GGA-PBEsol run on orthorhombic MgO4SiZn [I212121, #24], +1.5% [010] uniaxial strain finished: lattice constant a = 6.493 Å, lattice constant b = 6.933 Å, lattice constant c = 7.083 Å, density = 3.786 g/cm³, mean distance to the nearest neighbour = 1.739 Å, shortest distance from Si to its first shell of neighbours = 1.645 Å